Calculated properties

Formula; Symmetry; System; Functional; Result; experimental value
SrV₂O₆; No. 162; -; DFT-r2SCAN; hole effective mass (harmonic mean over directions) 1.151 m0; -
Si; No. 12; +3.6% biaxial strain in the (010) plane, other dimensions held; DFT-r2SCAN; "hole effective mass (harmonic mean over directions) 0.256 m0; E_strain 35.07 meV atom⁻¹; mean in-plane normal stress in the tension-positive convention 6.898 GPa"; unstrained Si (Fd-3m): hole mass = 0.5 m_e (single effective mass)